Simulation summary

[HSE06] In2AsSb (I-42d, no. 122): volume = 31.6 Å³ per atom
[r2SCAN-L] InAl2NP2 (Imm2, no. 44): volume = 18.2 Å³ per atom
[PBEsol] AlGa4NP4 (Cm): volume = 18.0 Å³ per atom
[r2SCAN] Co2Zr3Ge4 (C2/m, no. 12): volume = 16.3 Å³ per atom